Mg2WB6 (space group P6/mmm) / DFT-r2SCAN / volume 8.9 Å³ per atom
MoSr2O5 (space group P1, triclinic) / r²SCAN shifted to the HSE06 gap / onset of direct absorption at 1 per μm 3.40 eV / computed onset above band gap 0.20 eV / onset of direct absorption at 10 per μm 5.52 eV / direct absorption at 589 nm 0.00 per μm / efficiency of an ideal solar cell 0.5 μm thick by direct absorption 1.7 %
Hf2SrF11 (space group Ibam, orthorhombic) / DFT-HSE06 / computed band gap 0.00 eV
C16H16N6O8 (space group C2, monoclinic) / r²SCAN+rVV10 / electrons per atom (filled shells, N 2p) 3.0 / band centre from the valence band top (filled shells, N 2p) -6.79 eV
Mo2Gd2O7 (space group I4_1/a, tetragonal) / r²SCAN+U / field gradient Vzz (Gd) -21.6 ×10²¹ V/m² / field gradient's asymmetry (Gd) 0.62 / quadrupole coupling size (Gd) 664 MHz / highest NQR line (Gd) 353 MHz / field gradient Vzz (Mo) 11.4 ×10²¹ V/m² / field gradient's asymmetry (Mo) 0.62
InGaRhS4 (space group Imma) / DFT-r2SCAN / elastic constant (C44) 42.3 GPa / elastic constant (C55) 37.5 GPa / elastic constant (C66) 22.3 GPa
TaHPo2 (space group R3m, rhombohedral) / r²SCAN shifted to the HSE06 gap+SOC / computed onset above band gap 0.46 eV / onset of direct absorption at 10 per μm 1.73 eV / direct absorption at 589 nm 22 per μm / efficiency of an ideal solar cell 0.5 μm thick by direct absorption 19.5 %
C6H11Cl3O2 (space group P2_1, monoclinic) / r²SCAN+rVV10 shifted to the HSE06 gap / refractive index at long wavelengths 1.64 / electronic permittivity 2.69 / refractive index at 589 nm 1.65 / birefringence at long wavelengths 0.034 / birefringence at 589 nm 0.035 / Abbe number 63